{"compound": "silicon dangling bond with two Si neighbors and one O neighbor, near the interface between Si(001) and HfO2", "system": "0.4 Å into the Si from interface 1, the upper (001) face of Si against HfO2, total charge 0, reaction: Si• + HCl → Si-Cl + H", "method": "LC-ωPBE", "remark": "one path at one site in one model; the released atom ends up bonded, not free; an end point may not be fully relaxed; the path dips below its start; the path dips below its end; the products have a lower arrangement; not checked against measurements", "reaction energy (final less initial state) [eV]": -0.84}
{"compound": "a Si dangling bond (backed by two Si and one O) near the interface of SiO2 on Si0.75Ge0.25(001) strained to Si", "system": "0.7 Å into the Si0.75Ge0.25 from interface 2, total charge 0, reaction: Si-F → bare Si + F in a nearby bond", "method": "RPBE", "remark": "one path at one site in one model; not checked against measurements", "reaction energy (final less initial state) [eV]": 1.94}
{"compound": "near-interface Ga dangling bond with three N back-bonds at SiO2 on both polar faces of Al0.25Ga0.75N", "system": "0.6 Å into the Al0.25Ga0.75N from interface 1, the metal face, (0001), of Al0.25Ga0.75N against SiO2, total charge 0, reaction: among the atoms of Ga-Cl + H2O, a step that breaks Al-Cl and forms Al-O", "method": "r²SCAN", "remark": "one path at one site in one model; may include a change elsewhere in the stack; the reactants have a lower arrangement; not checked against measurements", "reaction energy (final less initial state) [eV]": -1.49}